Simulation summary

Formula	Functional	Remark	Thermochemical threshold energy at 0 K [eV]
the gas-phase dissociative ionization e⁻ + AlMe(SiMe3) → AlMe⁺ + SiMe3 + 2 e⁻	CCSD(T)//ωB97X-D3(BJ)	not checked against measurements	9.23
gas-phase reaction e + IrI(CO) → Ir(CO) + I⁺ + 2e	PBE0-D3(BJ)//ωB97X-D3(BJ)	not checked against measurements; includes a large, rough spin-orbit shift; a ground state's spin is unsure	12.81
gas-phase dissociative electron attachment e⁻ + AlH2(vinyl) → AlH(vinyl)⁻ + H	ωB97M-V//ωB97X-D3(BJ)	not checked against measurements	2.56
gas-phase electron-impact dissociative ionization InH₃(NH₃) + e⁻ → NH₃⁺ + InH₃ + 2e⁻	ωB97M-V//ωB97X-D3(BJ)	not checked against measurements	10.83